Computed values

F/a-Al2O3 at 7.2 F atoms nm⁻², Al atom (bonded to 2 C, and to F of the surface) of intact adsorbed AlEt3, surface concentration Γ = 0.90 nm⁻² by r²SCAN ΔSCF on r²SCAN+rVV10 geometries (remark: not checked against measurements; one small patch, and a learned potential made the glass; the surface is metastable, as it has a lower form; partly dissociated, with a bond stretched by over 18%; a bond of the surface opens) -> core-level Al 2p3/2 binding-energy shift (relative to Al bonded to 3 C in gaseous AlEt3) 1.46 eV, initial-state part of the Al 2p3/2 shift (relative to Al bonded to 3 C in gaseous AlEt3) 2.20 eV, final-state (screening) part of the Al 2p3/2 shift (relative to Al bonded to 3 C in gaseous AlEt3) -0.74 eV